Calculated properties

When orthorhombic CaGeWO6 (Pna21) is calculated with DFT-r2SCAN, the calculated E_gap is 3.20 eV.
When tetragonal zinc gallium tin arsenide (ZnGa2SnAs4) (I-42m) is calculated with DFT-r2SCAN, the calculated E_gap is 0.58 eV.
When trigonal Sn6Mg2Na4B9N9Se16 (P3m1) is calculated with DFT-HSE06, the calculated E_gap is 0.47 eV.
We ran DFT-HSE06 on orthorhombic yttrium cadmium selenide (Y2CdSe4) (Cmc21) and found that its calculated E_gap is 1.86 eV.
We ran DFT-HSE06 on monoclinic double perovskite NbSmSr2O6 (remark: 4f levels left out) and found that its calculated E_gap is 4.80 eV.
When cubic ErPt4In intermetallic (F-43m) is calculated with DFT-r2SCAN (remark: 4f levels left out), the calculated E_gap is 0.00 eV.
When monoclinic MoSbAs22Te12Se24 (Pm) is calculated with r2SCAN+rVV10, the calculated E_gap is 0.55 eV.
When trigonal CaAs2O6 (P-31m) is calculated with DFT-HSE06, the calculated E_gap is 5.78 eV.